Formula, Symmetry, System, Method, Result
HfSn3S3Se5, P3m1, "Bi substituting for Sn (site 1 of 3), 1 in 9", r2SCAN+D3(BJ), a-axis length 3.765 angstrom; lattice parameter c 24.54 angstrom; average distance from the dopant site to its 6 nearest neighbors 2.783 angstrom; per-atom volume change ΔV/V_0 1.062 %
In2Al4N3P3, "Cm, No. 8", "Se dopant on a P site (next to 2 Al and 2 In), Se doping level: 8.33%", r2SCAN, a-axis length 18.56 angstrom; unit cell dimension b 3.546 angstrom; lattice parameter c 6.089 angstrom; average distance from the dopant site to its 4 nearest neighbors 2.483 angstrom; per-atom volume change ΔV/V_0 0.816 %
Pd12AuIn3, "P4/mmm, No. 123", "Pb dopant on an In site (site 2 of 2), site fraction 1/6", r2SCAN, a-axis length 4.028 angstrom; lattice parameter c 15.74 angstrom; average distance from the dopant site to its 12 nearest neighbors 2.846 angstrom; per-atom volume change ΔV/V_0 0.714 %
Rh2Ni3, "R-3m, No. 166", -, r2SCAN, a-axis length 2.603 angstrom; lattice parameter c 31.05 angstrom; crystal density 10.44 g/cm^3; mean NN distance 2.533 angstrom; min. internuclear distance 2.461 angstrom